compound, space group, system, theory, remark, result
Rb5KSOTe, "P4mm, No. 99", -, SevenNet-l3i5 (machine-learned potential), -, lowest optical-branch frequency at the BZ center (negative for an imaginary mode) 22.79 1/cm
HfO, "P-62m, No. 189", -, DFT-r2SCAN, -, "near-Fermi-level density of states (DOS, window half-width ≈ 0.2 eV) 0.023 states/eV per atom"
HfSi2GeO8, "Cmm2, No. 35", -, DFT (LDA), -, theoretical band-gap energy 2.65 eV
SrCaPt2Ga, Imm2, "-1.5% biaxial strain in the (010) plane, other dimensions held", SevenNet-0 (machine-learned potential), without LO-TO splitting, highest Γ-point phonon frequency 186 1/cm
AgAsO3, "C2/m, No. 12", -, DFT-HSE06, -, "theoretical direct gap Eg,dir 2.057 eV"
Cs2ScLuS4, "P-3m1, No. 164", -, DFT-PBEsol, -, B0 49 GPa
Sc6NiPd2Zn3, "Cmmm, No. 65", -, DFT-HSE06, -, "near-Fermi-level density of states (DOS, window half-width ≈ 0.4 eV) 0.509 states/eV per atom; Hill-averaged shear modulus GH 51.31 GPa; VRH-averaged elastic modulus E 130.1 GPa; max. Γ phonon freq. (computed cell) 257.9 1/cm; mixing enthalpy with respect to P4/mmm Sc2PdZn and P4/mmm Sc2NiZn 7.203 meV per atom; polycrystalline Poisson's ratio ν (Hill average) 0.268"
GeSe, "Cmc21, No. 36", -, DFT-r2SCAN, -, "near-Fermi-level density of states (DOS, window half-width ≈ 0.4 eV) 0.082 states/eV per atom"
CaAuCu, "Imm2, No. 44", -, AM05, -, "near-Fermi-level density of states (DOS, window half-width ≈ 0.2 eV) 0.367 states/eV per atom"
Cs2TlTaSe4, "I-42m, No. 121", -, TM, -, effective mass of electrons 0.96 m0
SbNS2Cl6, Immm, at 2 GPa, PET-OMat-S+D3(BJ) (machine-learned potential), without LO-TO splitting, highest Γ-point phonon frequency 1505 1/cm
RbCd4P2As, "R-3m, No. 166", +1.5% biaxial strain in the (0001) plane, DFT-r2SCAN, -, theoretical band-gap energy 0.19 eV